Simulation summary

compound, case, theory, remark, jump barrier of a neighbouring Zr atom into the vacant site [eV]
a vacancy of Zr in amorphous Zr41Si11N48, mean over sites, r²SCAN, not checked against measurements; a learned potential made the glass; sites were chosen for an easy hop of the host's atom, 1.97